DFT results

Formula	Symmetry	Theory	Frequency of the lowest Γ-point optical mode (negative values denote imaginary frequencies) [cm-1]
NSc$_3$Zn	Cmcm	MACE-MPA-0 (machine-learned potential)	92.07